Calculated properties

When monoclinic Pd2P4S11O (#3) is calculated with PBEsol (remark: doubtful: the cell and its end members may not have kept one structure), the mixing energy relative to PdP2O6 and PdP2S6 in the Pmna structure is 9.785 meV atom⁻¹.